Relaxed structures from a DFT study of Mg at the Σ5 (001) twist grain boundary in fcc Ir

They can include metastable forms and reference structures, such as a clean host or a free molecule. Learned potentials proposed many of the starting structures, and made any amorphous part.

A periodic cell (Ir139Mg), relaxed in r2SCAN with the first 20 atoms held:
140
Lattice="6.0794 6.0794 0 -6.0794 6.0794 0 -1.2228 -2.4329 27.4378" pbc="T T T"
Ir -0.001 0.001 0.864
Ir -0.001 6.08 0.864
Ir -1.23 2.445 1.172
Ir 1.23 3.635 1.172
Ir -2.444 4.85 1.172
Ir 3.635 4.849 1.172
Ir -3.634 7.31 1.171
Ir 2.445 7.31 1.171
Ir -1.23 8.524 1.172
Ir 1.23 9.714 1.172
Ir -1.815 -0.624 26.271
Ir -0.621 1.839 26.271
Ir -3.026 3.052 26.274
Ir 3.053 3.052 26.274
Ir -5.492 4.243 26.271
Ir 0.587 4.243 26.271
Ir -1.815 5.455 26.271
Ir -0.621 7.919 26.271
Ir -4.259 6.686 26.572
Ir 1.82 6.686 26.572
Ir 0.606 1.811 2.999
Ir -3.039 3.04 3.039
Ir 3.04 3.04 3.04
Ir -0.604 4.269 3.001
Ir -4.266 5.473 3.002
Ir 1.814 5.473 3.001
Ir -1.811 6.686 3.001
Ir 4.269 6.686 3.001
Ir 0.606 7.889 3
Ir -0.604 10.347 3
Ir 0.001 0.001 4.937
Ir -1.203 2.434 4.939
Ir 1.206 3.644 4.939
Ir -2.432 4.875 4.938
Ir 3.646 4.875 4.938
Ir 0.002 6.08 4.937
Ir -3.642 7.284 4.938
Ir 2.435 7.285 4.938
Ir -1.203 8.515 4.939
Ir 1.207 9.726 4.938
Ir 0.625 1.821 6.86
Ir -3.038 3.04 6.855
Ir 3.041 3.04 6.86
Ir -0.619 4.257 6.859
Ir -4.256 5.458 6.859
Ir 1.822 5.458 6.86
Ir -1.819 6.702 6.859
Ir 4.259 6.701 6.858
Ir 0.623 7.902 6.859
Ir -0.621 10.338 6.86
Ir 0.002 0 8.776
Ir -1.205 2.429 8.783
Ir 1.206 3.644 8.782
Ir -2.427 4.872 8.783
Ir 3.645 4.875 8.782
Ir 0.002 6.08 8.777
Ir -3.642 7.283 8.782
Ir 2.431 7.286 8.782
Ir -1.202 8.515 8.782
Ir 1.209 9.729 8.783
Ir -1.811 0.615 10.709
Ir 0.607 1.809 10.724
Ir -3.037 3.039 10.681
Ir 3.042 3.039 10.695
Ir -0.613 4.268 10.71
Ir -4.265 5.464 10.709
Ir 1.811 5.474 10.723
Ir -1.807 6.685 10.723
Ir 0.618 7.892 10.711
Ir -0.603 10.35 10.724
Ir 1.227 3.646 12.537
Ir 3.646 4.854 12.537
Ir -3.641 7.304 12.538
Ir -1.221 8.514 12.538
Ir -1.228 2.442 12.553
Ir -4.844 3.638 12.553
Ir -2.442 4.847 12.553
Ir 2.449 7.311 12.555
Ir 0.004 -0.002 12.853
Ir 0.005 6.078 12.855
Ir -3.047 3.04 14.597
Mg 3.034 3.041 14.604
Ir -0.585 1.83 14.898
Ir -5.51 4.249 14.896
Ir 0.554 4.275 14.875
Ir -1.834 5.503 14.894
Ir 4.271 5.519 14.874
Ir -4.283 6.641 14.874
Ir 1.821 6.658 14.893
Ir -0.569 7.883 14.878
Ir -2.431 1.222 16.726
Ir 1.228 2.426 16.72
Ir -1.231 3.655 16.722
Ir 2.42 4.849 16.722
Ir -3.663 4.856 16.726
Ir -2.435 7.308 16.723
Ir 1.221 8.502 16.725
Ir -1.239 9.731 16.718
Ir -0.005 0.001 16.761
Ir -0.005 6.081 16.762
Ir 3.033 3.039 18.648
Ir -1.846 -0.608 18.657
Ir -0.622 1.826 18.667
Ir -3.047 3.039 18.666
Ir 0.603 4.241 18.658
Ir -5.468 4.252 18.667
Ir -1.834 5.463 18.666
Ir -4.246 6.687 18.665
Ir 1.821 6.695 18.673
Ir -0.614 7.917 18.658
Ir -0.004 -0.008 20.589
Ir -2.428 1.225 20.582
Ir -4.874 2.419 20.583
Ir 1.203 2.423 20.58
Ir -1.223 3.658 20.576
Ir -3.656 4.863 20.582
Ir 2.427 4.864 20.58
Ir -0.004 6.071 20.59
Ir -2.432 7.304 20.58
Ir -1.222 9.733 20.573
Ir -1.825 -0.598 22.504
Ir -0.615 1.815 22.505
Ir -3.055 3.043 22.501
Ir 3.024 3.042 22.497
Ir -5.465 4.25 22.504
Ir 0.615 4.252 22.504
Ir -1.829 5.483 22.504
Ir -4.261 6.687 22.509
Ir 1.822 6.687 22.509
Ir -0.615 7.893 22.504
Ir 0.008 0.001 24.448
Ir -2.448 1.215 24.444
Ir -4.864 2.421 24.442
Ir 1.214 2.424 24.44
Ir -1.222 3.647 24.401
Ir -3.653 4.872 24.441
Ir 2.43 4.873 24.439
Ir 0.008 6.08 24.449
Ir -2.451 7.295 24.443
Ir -1.222 9.724 24.399

A periodic cell (Ir139Mg), relaxed in r2SCAN with the first 20 atoms held:
140
Lattice="6.0794 6.0794 0 -6.0794 6.0794 0 -1.2228 -2.4329 27.4378" pbc="T T T"
Ir -0.001 0.001 0.864
Ir -0.001 6.08 0.864
Ir -1.23 2.445 1.172
Ir 1.23 3.635 1.172
Ir -2.444 4.85 1.172
Ir 3.635 4.849 1.172
Ir -3.634 7.31 1.171
Ir 2.445 7.31 1.171
Ir -1.23 8.524 1.172
Ir 1.23 9.714 1.172
Ir -1.815 -0.624 26.271
Ir -0.621 1.839 26.271
Ir -3.026 3.052 26.274
Ir 3.053 3.052 26.274
Ir -5.492 4.243 26.271
Ir 0.587 4.243 26.271
Ir -1.815 5.455 26.271
Ir -0.621 7.919 26.271
Ir -4.259 6.686 26.572
Ir 1.82 6.686 26.572
Ir 0.605 1.811 3.001
Ir -3.039 3.04 3.037
Ir 3.041 3.04 3.037
Ir -0.605 4.269 3
Ir -4.266 5.475 3.001
Ir 1.813 5.472 3.002
Ir -1.809 6.687 3.001
Ir 4.269 6.684 3.002
Ir 0.608 7.889 2.999
Ir -0.603 10.347 3.002
Ir 0.002 0 4.941
Ir -1.204 2.434 4.939
Ir 1.204 3.644 4.937
Ir -2.434 4.878 4.938
Ir 3.647 4.874 4.939
Ir 0.001 6.08 4.937
Ir -3.644 7.286 4.939
Ir 2.437 7.282 4.938
Ir -1.201 8.515 4.938
Ir 1.207 9.725 4.939
Ir 0.624 1.822 6.862
Ir -3.038 3.04 6.86
Ir 3.042 3.04 6.861
Ir -0.624 4.259 6.86
Ir -4.256 5.458 6.862
Ir 1.822 5.454 6.859
Ir -1.818 6.706 6.859
Ir 4.259 6.701 6.861
Ir 0.628 7.9 6.859
Ir -0.62 10.337 6.863
Ir 0.002 0 8.786
Ir -1.197 2.431 8.784
Ir 1.213 3.657 8.775
Ir -2.422 4.868 8.775
Ir 3.65 4.88 8.783
Ir 0.002 6.08 8.768
Ir -3.647 7.279 8.784
Ir 2.426 7.291 8.775
Ir -1.209 8.502 8.775
Ir 1.202 9.727 8.784
Ir -1.805 0.611 10.72
Ir 0.613 1.807 10.721
Ir -3.036 3.039 10.683
Ir 3.043 3.039 10.683
Ir -0.612 4.267 10.717
Ir -4.27 5.469 10.719
Ir 1.815 5.465 10.716
Ir -1.812 6.694 10.716
Ir 0.616 7.894 10.716
Ir -0.609 10.352 10.72
Ir 1.213 3.617 12.546
Ir -2.463 4.869 12.545
Ir 2.469 7.29 12.547
Ir -1.205 8.543 12.546
Ir -1.231 2.481 12.566
Ir -4.841 3.6 12.565
Ir 3.601 4.844 12.564
Ir -3.595 7.315 12.568
Mg 0.001 0 12.837
Ir 0.005 6.078 12.846
Ir -3.047 3.04 14.592
Ir 3.034 3.04 14.588
Ir -0.614 1.814 14.906
Ir -5.48 4.265 14.904
Ir 0.591 4.271 14.889
Ir -1.812 5.483 14.885
Ir 4.26 5.474 14.901
Ir -4.272 6.687 14.901
Ir 1.798 6.677 14.883
Ir -0.607 7.886 14.891
Ir -0.005 0.001 16.748
Ir -2.441 1.225 16.719
Ir 1.225 2.433 16.717
Ir -1.232 3.657 16.727
Ir -3.654 4.852 16.719
Ir 2.415 4.855 16.733
Ir -2.431 7.303 16.733
Ir 1.223 8.501 16.73
Ir -1.237 9.726 16.713
Ir -0.005 6.081 16.763
Ir -1.841 -0.604 18.66
Ir -0.61 1.834 18.658
Ir -3.046 3.039 18.657
Ir 3.033 3.039 18.658
Ir -5.481 4.244 18.658
Ir 0.605 4.248 18.659
Ir -1.838 5.47 18.659
Ir -4.251 6.683 18.666
Ir 1.826 6.689 18.666
Ir -0.616 7.911 18.658
Ir -0.004 -0.008 20.589
Ir -2.431 1.225 20.582
Ir -4.876 2.424 20.584
Ir 1.204 2.422 20.582
Ir -1.221 3.654 20.576
Ir -3.652 4.863 20.581
Ir 2.428 4.865 20.583
Ir -0.004 6.072 20.594
Ir -2.433 7.303 20.583
Ir -1.222 9.734 20.575
Ir -1.827 -0.597 22.504
Ir -0.614 1.814 22.504
Ir -3.055 3.043 22.5
Ir 3.024 3.042 22.501
Ir -5.466 4.252 22.504
Ir 0.616 4.252 22.504
Ir -1.826 5.481 22.504
Ir -4.259 6.686 22.509
Ir 1.82 6.689 22.509
Ir -0.617 7.893 22.504
Ir 0.008 0.001 24.446
Ir -2.45 1.215 24.444
Ir -4.865 2.423 24.44
Ir 1.214 2.422 24.441
Ir -1.222 3.645 24.4
Ir -3.651 4.874 24.441
Ir 2.428 4.872 24.439
Ir 0.008 6.08 24.447
Ir -2.45 7.295 24.443
Ir -1.221 9.726 24.4

A periodic cell (Ir139Mg), relaxed in r2SCAN with the first 20 atoms held:
140
Lattice="6.0794 6.0794 0 -6.0794 6.0794 0 -1.2228 -2.4329 27.4378" pbc="T T T"
Ir -0.001 0.001 0.864
Ir -0.001 6.08 0.864
Ir -1.23 2.445 1.172
Ir 1.23 3.635 1.172
Ir -2.444 4.85 1.172
Ir 3.635 4.849 1.172
Ir -3.634 7.31 1.171
Ir 2.445 7.31 1.171
Ir -1.23 8.524 1.172
Ir 1.23 9.714 1.172
Ir -1.815 -0.624 26.271
Ir -0.621 1.839 26.271
Ir -3.026 3.052 26.274
Ir 3.053 3.052 26.274
Ir -5.492 4.243 26.271
Ir 0.587 4.243 26.271
Ir -1.815 5.455 26.271
Ir -0.621 7.919 26.271
Ir -4.259 6.686 26.572
Ir 1.82 6.686 26.572
Ir 0.61 1.812 3
Ir -3.035 3.041 3.04
Ir 3.043 3.041 3.04
Ir -0.601 4.27 3.002
Ir -4.262 5.474 3.002
Ir 1.817 5.474 3.002
Ir -1.806 6.687 3.001
Ir 4.274 6.687 3.002
Ir 0.61 7.89 3
Ir -0.6 10.349 3.001
Ir 0.01 0.002 4.941
Ir -1.195 2.437 4.939
Ir 1.214 3.647 4.941
Ir -2.425 4.877 4.941
Ir 3.655 4.877 4.939
Ir 0.01 6.081 4.942
Ir -3.635 7.286 4.938
Ir 2.445 7.285 4.938
Ir -1.196 8.515 4.938
Ir 1.213 9.726 4.939
Ir 0.636 1.824 6.861
Ir -3.025 3.043 6.861
Ir 3.052 3.043 6.862
Ir -0.61 4.26 6.862
Ir -4.247 5.459 6.861
Ir 1.835 5.461 6.862
Ir -1.807 6.705 6.859
Ir 4.272 6.704 6.861
Ir 0.637 7.905 6.861
Ir -0.609 10.338 6.859
Ir 0.019 0.004 8.784
Ir -1.186 2.435 8.786
Ir 1.223 3.65 8.785
Ir -2.419 4.878 8.783
Ir 3.665 4.88 8.782
Ir 0.018 6.086 8.779
Ir -3.629 7.284 8.783
Ir 2.453 7.292 8.781
Ir -1.187 8.517 8.782
Ir 1.223 9.728 8.787
Ir -1.796 0.61 10.727
Ir 0.625 1.802 10.722
Ir -3.01 3.041 10.69
Ir 3.083 3.033 10.669
Ir -0.585 4.282 10.723
Ir -4.245 5.475 10.728
Ir 1.83 5.489 10.719
Ir -1.794 6.69 10.722
Ir 0.63 7.904 10.719
Ir -0.586 10.359 10.729
Ir 1.273 3.633 12.487
Ir -1.181 2.464 12.565
Ir -4.821 3.641 12.558
Ir -2.408 4.846 12.552
Ir 3.634 4.848 12.554
Ir -3.603 7.323 12.574
Ir 2.462 7.317 12.558
Ir -1.208 8.534 12.551
Ir 0.021 -0.007 12.84
Ir 0.037 6.072 12.834
Ir 3.044 3.033 14.622
Ir -3.021 3.066 14.605
Mg 0.522 4.247 14.808
Ir -0.643 1.743 14.891
Ir -5.508 4.268 14.891
Ir -1.865 5.524 14.884
Ir 4.228 5.455 14.901
Ir -4.328 6.694 14.893
Ir 1.789 6.715 14.892
Ir -0.592 7.867 14.887
Ir -2.454 1.214 16.727
Ir 1.195 2.426 16.726
Ir -1.265 3.645 16.718
Ir 2.404 4.845 16.71
Ir -3.668 4.86 16.718
Ir -2.456 7.311 16.716
Ir 1.216 8.506 16.725
Ir -1.256 9.712 16.715
Ir -0.035 -0.014 16.777
Ir -0.019 6.075 16.765
Ir 3.01 3.039 18.65
Ir 0.587 4.242 18.641
Ir -1.849 5.467 18.65
Ir -1.844 -0.605 18.674
Ir -0.623 1.838 18.656
Ir -3.073 3.03 18.66
Ir -5.492 4.235 18.669
Ir -4.261 6.672 18.667
Ir 1.811 6.671 18.662
Ir -0.633 7.916 18.662
Ir -0.025 -0.011 20.583
Ir -2.443 1.221 20.585
Ir -4.879 2.422 20.577
Ir 1.192 2.421 20.578
Ir -1.234 3.652 20.573
Ir -3.664 4.872 20.578
Ir 2.415 4.86 20.58
Ir -0.016 6.069 20.587
Ir -2.441 7.3 20.582
Ir -1.233 9.719 20.572
Ir -1.836 -0.6 22.504
Ir -0.624 1.812 22.503
Ir -3.062 3.043 22.498
Ir 3.017 3.039 22.495
Ir -5.472 4.249 22.503
Ir 0.607 4.25 22.503
Ir -1.837 5.48 22.503
Ir -4.27 6.686 22.506
Ir 1.812 6.686 22.509
Ir -0.622 7.89 22.505
Ir 0.001 0 24.443
Ir -2.455 1.214 24.448
Ir -4.868 2.423 24.439
Ir 1.208 2.421 24.438
Ir -1.226 3.647 24.399
Ir -3.657 4.874 24.44
Ir 2.425 4.868 24.439
Ir 0.005 6.08 24.443
Ir -2.454 7.295 24.45
Ir -1.224 9.723 24.399

A periodic cell (Ir139Mg), relaxed in r2SCAN with the first 20 atoms held:
140
Lattice="6.0794 6.0794 0 -6.0794 6.0794 0 -1.2228 -2.4329 27.4378" pbc="T T T"
Ir -0.001 0.001 0.864
Ir -0.001 6.08 0.864
Ir -1.23 2.445 1.172
Ir 1.23 3.635 1.172
Ir -2.444 4.85 1.172
Ir 3.635 4.849 1.172
Ir -3.634 7.31 1.171
Ir 2.445 7.31 1.171
Ir -1.23 8.524 1.172
Ir 1.23 9.714 1.172
Ir -1.815 -0.624 26.271
Ir -0.621 1.839 26.271
Ir -3.026 3.052 26.274
Ir 3.053 3.052 26.274
Ir -5.492 4.243 26.271
Ir 0.587 4.243 26.271
Ir -1.815 5.455 26.271
Ir -0.621 7.919 26.271
Ir -4.259 6.686 26.572
Ir 1.82 6.686 26.572
Ir 0.608 1.806 3
Ir -3.038 3.037 3.04
Ir 3.042 3.036 3.04
Ir -0.604 4.265 3.002
Ir -4.264 5.47 3.002
Ir 1.814 5.469 3.002
Ir -1.808 6.682 3.002
Ir 4.271 6.682 3.001
Ir 0.608 7.886 3
Ir -0.603 10.343 3.001
Ir 0.003 -0.008 4.941
Ir -1.2 2.426 4.939
Ir 1.207 3.636 4.938
Ir -2.431 4.867 4.94
Ir 3.648 4.868 4.939
Ir 0.003 6.071 4.942
Ir -3.641 7.276 4.939
Ir 2.438 7.277 4.938
Ir -1.201 8.506 4.941
Ir 1.209 9.717 4.938
Ir 0.628 1.809 6.86
Ir -3.034 3.029 6.862
Ir 3.046 3.028 6.861
Ir -0.617 4.246 6.863
Ir -4.254 5.446 6.863
Ir 1.826 5.445 6.86
Ir -1.817 6.69 6.862
Ir 4.261 6.689 6.859
Ir 0.628 7.89 6.86
Ir -0.618 10.328 6.861
Ir 0.006 -0.016 8.783
Ir -1.197 2.416 8.782
Ir 1.216 3.627 8.781
Ir -2.427 4.859 8.786
Ir 3.651 4.86 8.788
Ir 0.009 6.063 8.779
Ir -3.641 7.268 8.786
Ir 2.44 7.269 8.781
Ir -1.199 8.501 8.782
Ir 1.207 9.71 8.783
Ir -1.799 0.589 10.729
Ir 0.612 1.798 10.729
Ir -3.043 2.999 10.668
Ir 3.046 3.012 10.69
Ir -0.588 4.254 10.72
Ir -4.275 5.458 10.72
Ir 1.829 5.452 10.716
Ir -1.796 6.667 10.722
Ir 0.613 7.875 10.724
Ir -0.602 10.328 10.729
Ir -2.445 4.81 12.486
Ir -1.226 2.448 12.555
Ir -4.833 3.611 12.569
Ir 1.243 3.625 12.554
Ir 3.64 4.824 12.559
Ir -3.611 7.264 12.569
Ir 2.46 7.293 12.554
Ir -1.227 8.489 12.552
Ir 0 -0.018 12.838
Ir -0.006 6.043 12.834
Ir -3.051 3.03 14.621
Ir 3.061 3.015 14.604
Mg -1.837 5.553 14.81
Ir -0.631 1.845 14.906
Ir -5.471 4.318 14.896
Ir 0.624 4.28 14.893
Ir 4.264 5.501 14.889
Ir -4.343 6.714 14.887
Ir 1.778 6.664 14.88
Ir -0.566 7.939 14.889
Ir -2.454 1.247 16.719
Ir 1.213 2.446 16.728
Ir -1.242 3.671 16.706
Ir -3.66 4.881 16.729
Ir 2.419 4.861 16.726
Ir -2.441 7.335 16.724
Ir 1.232 8.526 16.713
Ir -1.227 9.74 16.713
Ir -0.02 0.031 16.777
Ir -0.01 6.093 16.764
Ir -3.046 3.061 18.649
Ir -1.844 5.488 18.642
Ir -0.618 7.921 18.648
Ir -1.851 -0.592 18.668
Ir -0.611 1.835 18.675
Ir 3.023 3.067 18.661
Ir -5.491 4.254 18.66
Ir 0.586 4.262 18.657
Ir -4.245 6.694 18.665
Ir 1.83 6.705 18.668
Ir -0.007 0.013 20.582
Ir -2.446 1.235 20.578
Ir -4.88 2.432 20.583
Ir 1.202 2.435 20.587
Ir -1.227 3.665 20.573
Ir -3.653 4.875 20.579
Ir 2.425 4.866 20.578
Ir -0.007 6.083 20.587
Ir -2.433 7.316 20.58
Ir -1.215 9.745 20.57
Ir -1.829 -0.591 22.504
Ir -0.619 1.822 22.504
Ir -3.058 3.05 22.496
Ir 3.024 3.049 22.498
Ir -5.466 4.261 22.501
Ir 0.614 4.259 22.504
Ir -1.828 5.489 22.503
Ir -4.261 6.694 22.508
Ir 1.817 6.694 22.51
Ir -0.616 7.902 22.503
Ir 0.007 0.006 24.444
Ir -2.451 1.217 24.442
Ir -4.866 2.426 24.446
Ir 1.214 2.425 24.446
Ir -1.225 3.648 24.4
Ir -3.654 4.878 24.438
Ir 2.428 4.876 24.44
Ir 0.006 6.082 24.443
Ir -2.447 7.299 24.441
Ir -1.22 9.73 24.399

A periodic cell (Ir139Mg), relaxed in r2SCAN with the first 20 atoms held:
140
Lattice="6.0794 6.0794 0 -6.0794 6.0794 0 -1.2228 -2.4329 27.4378" pbc="T T T"
Ir -0.001 0.001 0.864
Ir -0.001 6.08 0.864
Ir -1.23 2.445 1.172
Ir 1.23 3.635 1.172
Ir -2.444 4.85 1.172
Ir 3.635 4.849 1.172
Ir -3.634 7.31 1.171
Ir 2.445 7.31 1.171
Ir -1.23 8.524 1.172
Ir 1.23 9.714 1.172
Ir -1.815 -0.624 26.271
Ir -0.621 1.839 26.271
Ir -3.026 3.052 26.274
Ir 3.053 3.052 26.274
Ir -5.492 4.243 26.271
Ir 0.587 4.243 26.271
Ir -1.815 5.455 26.271
Ir -0.621 7.919 26.271
Ir -4.259 6.686 26.572
Ir 1.82 6.686 26.572
Ir 0.606 1.814 3.001
Ir -3.041 3.043 3.04
Ir 3.039 3.043 3.041
Ir -0.605 4.272 3.001
Ir -4.268 5.477 3.002
Ir 1.812 5.478 3.001
Ir -1.812 6.689 3.002
Ir 4.268 6.69 3.002
Ir 0.606 7.895 3
Ir -0.606 10.352 3
Ir 0 0.008 4.942
Ir -1.204 2.444 4.938
Ir 1.203 3.654 4.94
Ir -2.435 4.883 4.939
Ir 3.645 4.882 4.938
Ir 0 6.088 4.941
Ir -3.646 7.292 4.94
Ir 2.434 7.291 4.939
Ir -1.206 8.522 4.939
Ir 1.203 9.733 4.941
Ir 0.62 1.834 6.862
Ir -3.042 3.052 6.861
Ir 3.037 3.051 6.862
Ir -0.624 4.27 6.861
Ir -4.259 5.469 6.863
Ir 1.822 5.47 6.859
Ir -1.823 6.713 6.862
Ir 4.256 6.715 6.86
Ir 0.622 7.91 6.86
Ir -0.624 10.349 6.861
Ir -0.006 0.016 8.779
Ir -1.212 2.452 8.781
Ir 1.201 3.663 8.782
Ir -2.435 4.891 8.786
Ir 3.642 4.889 8.782
Ir -0.003 6.096 8.784
Ir -3.649 7.3 8.786
Ir 2.432 7.299 8.788
Ir -1.203 8.527 8.783
Ir 1.203 9.737 8.783
Ir -1.825 0.627 10.716
Ir 0.592 1.827 10.72
Ir -3.04 3.067 10.69
Ir 3.048 3.079 10.669
Ir -0.608 4.283 10.729
Ir -4.28 5.492 10.723
Ir 1.803 5.491 10.729
Ir -1.801 6.701 10.721
Ir 0.607 7.911 10.729
Ir -0.609 10.364 10.723
Ir -3.629 7.349 12.49
Ir -1.235 2.457 12.555
Ir 1.233 3.633 12.554
Ir -4.845 3.671 12.552
Ir -2.463 4.893 12.567
Ir 3.626 4.866 12.551
Ir 2.446 7.334 12.561
Ir -1.239 8.55 12.569
Ir 0.012 0.034 12.833
Ir 0.009 6.093 12.839
Ir -3.072 3.064 14.604
Ir 3.041 3.051 14.619
Mg -4.255 6.608 14.811
Ir -0.64 1.797 14.895
Ir -5.527 4.219 14.886
Ir 0.618 4.232 14.904
Ir -1.748 5.445 14.889
Ir 4.289 5.495 14.882
Ir 1.805 6.66 14.888
Ir -0.622 7.84 14.898
Ir -2.433 1.216 16.727
Ir 1.231 2.409 16.709
Ir -1.222 3.632 16.726
Ir -3.65 4.823 16.725
Ir 2.44 4.83 16.719
Ir -2.433 7.276 16.728
Ir 1.218 8.498 16.715
Ir -1.241 9.711 16.71
Ir 0.002 -0.012 16.764
Ir 0.012 6.051 16.776
Ir 3.033 3.018 18.648
Ir -5.47 4.236 18.648
Ir -4.246 6.67 18.649
Ir -1.841 -0.626 18.662
Ir -0.597 1.815 18.658
Ir -3.036 3.011 18.66
Ir 0.603 4.243 18.675
Ir -1.845 5.464 18.658
Ir 1.839 6.671 18.675
Ir -0.598 7.903 18.659
Ir 0 -0.019 20.587
Ir -2.43 1.221 20.578
Ir -4.881 2.411 20.578
Ir 1.209 2.412 20.58
Ir -1.219 3.642 20.578
Ir -3.649 4.851 20.58
Ir 2.442 4.854 20.579
Ir 0.001 6.051 20.582
Ir -2.429 7.292 20.578
Ir -1.217 9.724 20.575
Ir -1.822 -0.604 22.505
Ir -0.613 1.807 22.504
Ir -3.055 3.036 22.498
Ir 3.028 3.035 22.496
Ir -5.463 4.242 22.502
Ir 0.619 4.242 22.505
Ir -1.825 5.474 22.502
Ir -4.258 6.68 22.508
Ir 1.823 6.681 22.509
Ir -0.614 7.883 22.502
Ir 0.008 -0.002 24.444
Ir -2.449 1.212 24.443
Ir -4.865 2.417 24.44
Ir 1.218 2.419 24.44
Ir -1.22 3.642 24.404
Ir -3.651 4.868 24.438
Ir 2.43 4.87 24.438
Ir 0.009 6.075 24.444
Ir -2.447 7.289 24.441
Ir -1.221 9.722 24.404

A periodic cell (Ir139Mg), relaxed in r2SCAN with the first 20 atoms held:
140
Lattice="6.0794 6.0794 0 -6.0794 6.0794 0 -1.2228 -2.4329 27.4378" pbc="T T T"
Ir -0.001 0.001 0.864
Ir -0.001 6.08 0.864
Ir -1.23 2.445 1.172
Ir 1.23 3.635 1.172
Ir -2.444 4.85 1.172
Ir 3.635 4.849 1.172
Ir -3.634 7.31 1.171
Ir 2.445 7.31 1.171
Ir -1.23 8.524 1.172
Ir 1.23 9.714 1.172
Ir -1.815 -0.624 26.271
Ir -0.621 1.839 26.271
Ir -3.026 3.052 26.274
Ir 3.053 3.052 26.274
Ir -5.492 4.243 26.271
Ir 0.587 4.243 26.271
Ir -1.815 5.455 26.271
Ir -0.621 7.919 26.271
Ir -4.259 6.686 26.572
Ir 1.82 6.686 26.572
Ir 0.603 1.809 3.001
Ir -3.042 3.039 3.04
Ir 3.037 3.039 3.04
Ir -0.608 4.267 3.002
Ir -4.271 5.472 3.002
Ir 1.808 5.472 3.002
Ir -1.815 6.685 3.002
Ir 4.264 6.686 3.002
Ir 0.602 7.889 3
Ir -0.609 10.347 3.001
Ir -0.007 -0.001 4.941
Ir -1.211 2.433 4.941
Ir 1.198 3.644 4.939
Ir -2.441 4.873 4.938
Ir 3.637 4.874 4.938
Ir -0.008 6.079 4.941
Ir -3.651 7.283 4.941
Ir 2.428 7.282 4.94
Ir -1.211 8.513 4.939
Ir 1.199 9.723 4.938
Ir 0.613 1.819 6.862
Ir -3.049 3.037 6.862
Ir 3.029 3.037 6.861
Ir -0.632 4.256 6.863
Ir -4.269 5.454 6.86
Ir 1.81 5.455 6.862
Ir -1.829 6.7 6.86
Ir 4.248 6.698 6.862
Ir 0.612 7.901 6.859
Ir -0.634 10.333 6.861
Ir -0.014 -0.006 8.779
Ir -1.218 2.429 8.785
Ir 1.19 3.644 8.787
Ir -2.446 4.874 8.783
Ir 3.63 4.867 8.781
Ir -0.015 6.076 8.784
Ir -3.656 7.28 8.783
Ir 2.418 7.278 8.782
Ir -1.218 8.51 8.787
Ir 1.191 9.72 8.781
Ir -1.825 0.591 10.719
Ir 0.59 1.799 10.723
Ir -3.077 3.046 10.668
Ir 3.016 3.037 10.689
Ir -0.62 4.278 10.722
Ir -4.281 5.47 10.722
Ir 1.8 5.47 10.728
Ir -1.83 6.685 10.728
Ir 0.591 7.881 10.73
Ir -0.625 10.335 10.718
Ir -1.266 2.447 12.488
Ir -4.863 3.627 12.551
Ir 1.189 3.617 12.566
Ir -2.47 4.836 12.571
Ir 3.625 4.841 12.554
Ir -3.664 7.312 12.554
Ir 2.453 7.311 12.556
Ir -1.25 8.519 12.558
Ir -0.03 0.006 12.834
Ir -0.012 6.082 12.841
Ir -3.056 3.047 14.62
Ir 3.008 3.013 14.604
Mg -0.537 1.827 14.812
Ir -5.503 4.29 14.884
Ir 0.626 4.334 14.891
Ir 4.276 5.445 14.892
Ir -1.765 5.466 14.895
Ir -4.229 6.636 14.883
Ir 1.837 6.705 14.899
Ir -0.589 7.89 14.894
Ir -2.418 1.233 16.71
Ir 1.254 2.433 16.722
Ir -1.205 3.652 16.724
Ir -3.64 4.846 16.716
Ir 2.439 4.864 16.727
Ir -2.426 7.297 16.719
Ir 1.247 8.525 16.718
Ir -1.227 9.731 16.721
Ir 0.008 0.004 16.764
Ir 0.026 6.095 16.777
Ir -0.597 1.836 18.64
Ir -3.024 3.039 18.649
Ir -1.824 -0.592 18.655
Ir 3.06 3.049 18.66
Ir -5.457 4.242 18.663
Ir 0.612 4.24 18.657
Ir -1.832 5.487 18.661
Ir -4.244 6.692 18.657
Ir 1.831 6.684 18.68
Ir -0.597 7.923 18.668
Ir 0.008 -0.005 20.587
Ir -2.419 1.228 20.58
Ir -4.864 2.437 20.579
Ir 1.216 2.425 20.58
Ir -1.21 3.656 20.571
Ir -3.643 4.868 20.582
Ir 2.439 4.866 20.586
Ir 0.017 6.074 20.582
Ir -2.419 7.297 20.577
Ir -1.22 9.735 20.57
Ir -1.819 -0.596 22.504
Ir -0.607 1.815 22.503
Ir -3.048 3.045 22.495
Ir 3.03 3.043 22.498
Ir -5.458 4.255 22.504
Ir 0.622 4.253 22.503
Ir -1.816 5.483 22.502
Ir -4.25 6.689 22.507
Ir 1.829 6.69 22.509
Ir -0.607 7.896 22.504
Ir 0.01 0.002 24.443
Ir -2.446 1.22 24.442
Ir -4.863 2.424 24.439
Ir 1.219 2.421 24.439
Ir -1.216 3.648 24.398
Ir -3.648 4.874 24.446
Ir 2.432 4.874 24.445
Ir 0.013 6.082 24.445
Ir -2.444 7.294 24.442
Ir -1.22 9.725 24.399
